Simulation summary

According to HSE06 + spin-orbit coupling, valence-band holes in Cu$_2$CdO$_4$ [No. 141] has a thermopower at 600 K for a doping level of 1e+18 cm⁻³ of 865 uV/K, a thermopower at 600 K for a doping level of 1e+19 cm⁻³ of 666 uV/K, a thermopower at 600 K for a doping level of 1e+20 cm⁻³ of 468 uV/K and a thermopower at 600 K for a doping level of 1e+21 cm⁻³ of 272 uV/K.
At the r2SCAN with HSE06 band edges level, a missing La atom (v$_{La}$) in La$_4$Si$_2$O$_7$S$_3$ [No. 141] (16h position, fractional coordinates 0, 0.01, 0.34) shows a (2+/+) thermodynamic transition level above the valence band edge of 0.03 eV.
According to DFT-r2SCAN, Sr$_4$AgAu [No. 123] has a degree of spin polarization of the current of -24 %.
According to DFT-HSE06, BeS (111)A on BAs (111)B, coincidence cell 4 (remark: not checked against measurements) has a CBO (BeS − BAs) of 0.45 eV.